First-principles data

CHGNet 0.3.0 (machine-learned potential) predicts that a (10-10) slab of MnPdTe2 [P-3m1] (film 7.1 angstroms in thickness) has a surface energy of 0.13 J/m2. rVV10 gives a (1 1 0) slab of SnS2 [I-42d] (film 8.7 angstroms in thickness) (remark: doubtful: it includes the strain energy of another functional's geometry) a surface energy of 0.65 J/m2.